DFT results

Q: What does rev-vdW-DF2 give for CHCC adsorbed on Ru(0001)?
A: The d(C_ads–Ru_surf), shortest is 1.97 Å, the longest C-C bond length in the adsorbate is 1.38 Å and the intra-adsorbate C–H bond length is 1.09 Å.